r²SCAN+rVV10 run on BeSO₄ (P4̄3n, no. 218) finished: bulk modulus B = 28 GPa, shear modulus = 29 GPa, E = 65 GPa
r²SCAN+U run on NiCrF6 (R-3) finished: bulk modulus B = 37 GPa, shear modulus = 38 GPa, E = 85 GPa
r²SCAN+rVV10 run on AgI (Fm3̄m, no. 225) finished: bulk modulus B = 43 GPa, shear modulus = 13 GPa, E = 36 GPa [measured: bulk modulus 26 GPa (B1, 298 K, high-pressure phase, extrapolated to zero pressure, Birch-Murnaghan fit with K0' assumed 5.4, high-pressure X-ray diffraction); AgI (β, P63mc): shear modulus 4.4 GPa, Young's modulus 12 GPa]
r2SCAN meta-GGA run on TiNbRu₂ (Fm3̄m, no. 225) finished: bulk modulus B = 241 GPa, shear modulus = 84 GPa, E = 225 GPa
r2SCAN meta-GGA run on K₃NbO₄ (Pmn2₁, no. 31) finished: bulk modulus B = 31 GPa, shear modulus = 8 GPa, E = 22 GPa
r²SCAN+rVV10 run on Ti2Mo3Si3 (P1) finished: bulk modulus B = 217 GPa, shear modulus = 127 GPa, E = 319 GPa
GGA-PBEsol run on Tl₂Pd₅Se₆ (P3̄m1, no. 164) finished: bulk modulus B = 67 GPa, shear modulus = 18 GPa, E = 50 GPa
r2SCAN meta-GGA run on RbAu (I4₁/amd, no. 141) finished: bulk modulus B = 23 GPa, shear modulus = 9 GPa, E = 24 GPa
r2SCAN meta-GGA run on CuSiPS (Pca2₁, no. 29) finished: bulk modulus B = 95 GPa, shear modulus = 51 GPa, E = 129 GPa
r2SCAN meta-GGA run on NaCdF₃ (R3c, no. 161) finished: bulk modulus B = 59 GPa, shear modulus = 21 GPa, E = 57 GPa
r²SCAN+rVV10 run on Li₂AlCl₅ (P2₁, no. 4) finished: bulk modulus B = 12 GPa, shear modulus = 6 GPa, E = 16 GPa
r2SCAN meta-GGA run on ScZr (Pmmn, no. 59) finished: bulk modulus B = 75 GPa, shear modulus = 38 GPa, E = 98 GPa
r2SCAN meta-GGA run on Pd4ZnAl3 (Im-3m) finished: bulk modulus B = 169 GPa, shear modulus = 52 GPa, E = 141 GPa
r²SCAN+rVV10 run on InI (Cmcm, no. 63) finished: bulk modulus B = 19 GPa, shear modulus = 11 GPa, E = 27 GPa
r2SCAN meta-GGA run on Zr₃Si₂ (P4/mbm, no. 127) finished: bulk modulus B = 138 GPa, shear modulus = 95 GPa, E = 232 GPa
r2SCAN meta-GGA run on NiSi2P3 (Imm2) finished: bulk modulus B = 116 GPa, shear modulus = 62 GPa, E = 158 GPa
r2SCAN meta-GGA run on MgPdAs (F4̄3m, no. 216) finished: bulk modulus B = 96 GPa, shear modulus = 22 GPa, E = 61 GPa
r2SCAN meta-GGA run on Zr₃P (Pnma, no. 62) finished: bulk modulus B = 124 GPa, shear modulus = 60 GPa, E = 154 GPa
r2SCAN meta-GGA run on CsB3O5 (P212121) finished: bulk modulus B = 30 GPa, shear modulus = 13 GPa, E = 34 GPa
r2SCAN meta-GGA run on NbV₂ (Fd3̄m, no. 227) finished: bulk modulus B = 194 GPa
r2SCAN meta-GGA run on rock-salt ScSe (Fm-3m) finished: bulk modulus B = 89 GPa, shear modulus = 45 GPa, E = 115 GPa
r2SCAN meta-GGA run on ScGeAsS₂ (Pmn2₁, no. 31) finished: bulk modulus B = 50 GPa, shear modulus = 35 GPa, E = 84 GPa
r²SCAN+rVV10 run on Tl₂Ag₂ThTe₄ (C2/m, no. 12) finished: bulk modulus B = 36 GPa, shear modulus = 17 GPa, E = 43 GPa
r2SCAN meta-GGA run on chalcopyrite AgGaSe₂ finished: bulk modulus B = 57 GPa, shear modulus = 17 GPa, E = 47 GPa [measured: bulk modulus 59.8 GPa (chalcopyrite)]